With r2SCAN+rVV10, we obtain for F on the S site (F_S) (next to 3 Ta) in TaHfS₂Te₂ (P3m1) (1 in every 8 substituted) (remark: doubtful: a reported test of magnetic order or of stability may not show what is said of it) a density of electronic states g(E) within roughly 0.4 eV on either side of the Fermi level of 0.364 states/eV per atom.

With GGA-PBEsol, we obtain for Ba on the La site (Ba_La) in low-temperature orthorhombic NiLa₂O₄ (25% Ba-doped) (remark: doubtful: the moment doesn't fit the electron count, so bands are partly filled on this k-mesh) a density of electronic states g(E) within roughly 0.4 eV on either side of the Fermi level of 0.251 states/eV per atom, a degree of spin polarisation around E_F of -32.60 %, a cell spin magnetic moment of 0.583 Bohr magnetons and a maximum site-projected spin moment of 0.871 Bohr magnetons.

With TM, we obtain for Ge on the In site (Ge_In) in InTi₃ (Pm3̄m) (1 in every 8 substituted) a density of electronic states g(E) within roughly 0.4 eV on either side of the Fermi level of 1.303 states/eV per atom.

With HSE06, we obtain for Ga on the Al site (Ga_Al) in AlIn₅ (Fmmm) (1 in every 4 substituted) a density of electronic states g(E) within roughly 0.4 eV on either side of the Fermi level of 0.388 states/eV per atom.